{"compound": "V2CAs MAX phase", "method": "r2SCAN", "remark": "without LO-TO splitting", "top zone-centre optical mode [cm-1]": 638}
{"compound": "Gd3MnAlS7", "space_group": "P63, No. 173", "method": "r2SCAN", "remark": "without LO-TO splitting", "top zone-centre optical mode [cm-1]": 478}
{"compound": "FeRh2Se4", "space_group": "C2/m, No. 12", "method": "r2SCAN", "remark": "without LO-TO splitting", "top zone-centre optical mode [cm-1]": 241}
{"compound": "Na4Cd2Si3O10", "space_group": "C2/c, No. 15", "method": "r2SCAN", "remark": "without LO-TO splitting", "top zone-centre optical mode [cm-1]": 1043}
{"compound": "vacancy-ordered double perovskite rubidium hexaiodotellurate", "space_group": "P4/mnc, No. 128", "method": "r²SCAN+rVV10", "remark": "has imaginary modes; without LO-TO splitting", "top zone-centre optical mode [cm-1]": 158}
{"compound": "Ag2IF·H2O", "space_group": "P21", "method": "r²SCAN+rVV10", "remark": "without LO-TO splitting", "top zone-centre optical mode [cm-1]": 3227}
{"compound": "Ca4O3F2", "space_group": "C2/m, No. 12", "method": "r2SCAN", "remark": "without LO-TO splitting", "top zone-centre optical mode [cm-1]": 475}
{"compound": "Bi4MnSe7", "space_group": "C2/m", "method": "r²SCAN+rVV10", "remark": "has imaginary modes; without LO-TO splitting", "top zone-centre optical mode [cm-1]": 223}